Calculated properties

Task: estimate the DFT-PBEsol result for GeSi₅N₈ in Pm (under biaxial strain of -1% in the (001) plane).
Answer: direction-averaged hole mass mh (harmonic mean) 1.103 m_0 and mean in-plane stress σ∥ (positive = tensile) -4.503 GPa

Task: estimate the MACE-MPA-0 (machine-learned potential) result for BAlSb2 in R3m (+1% biaxial strain in the (0001) plane).
Answer: E_strained − E_unstrained 1.242 meV/atom and mean in-plane stress σ∥ (positive = tensile) 0.839 GPa

Task: estimate the DFT-PBE result for Cs₂SnBr₃I₃ in Fmm2.
Answer: a-axis lattice constant 11.61 angstrom, lattice parameter b 11.70 angstrom, cell parameter along the c axis 11.77 angstrom, D_calc 4.174 g/cm^3 and average nearest-neighbour interatomic distance 3.066 angstrom

Task: estimate the r2SCAN+rVV10 result for AuTlTe₂ in I-4m2 (remark: doubtful: it includes the strain energy of another functional's geometry).
Answer: ΔEf 0.0 eV/atom

Task: estimate the HSE03 result for PbZrO₃ (PZO) in Amm2 (under an applied pressure of 1.5 GPa).
Answer: calculated minimum vertical band gap 3.743 eV

Q: What does DFT-PBE give for SnTi2CGe2 in P3m1 (on the lattice of SnSi2CGe2)?
A: The N(E) within ~0.2 eV of EF is 0.586 states/eV per atom.

Q: What does DFT-HSE06 give for glaserite-type K₃NaCr₂O₈?
A: The calculated minimum vertical band gap is 4.425 eV.

Q: What does PBE0@PBE give for a sheet of NbOBrI (-0.75% biaxial strain in its plane)?
A: The calculated minimum vertical band gap is 2.547 eV.

Task: estimate the DFT-PBEsol result for WC-type tantalum arsenide.
Answer: volume per atom 17 A^3/atom

Task: estimate the SevenNet-l3i5 (machine-learned potential) result for LiBeAs in P4/nmm.
Answer: ΔEf -0.5 eV/atom

Q: What does DFT-PBE give for SnSi₅C₆ in P3m1 (remark: doubtful: it includes the strain energy of another functional's geometry)?
A: The ΔEf is 0.0 eV/atom.

Task: estimate the DFT-PBE result for Ba2ZrVS6 in P-3m1 (-0.75% biaxial strain in the (11-20) plane).
Answer: net magnetic moment μ 0.1 Bohr magnetons per atom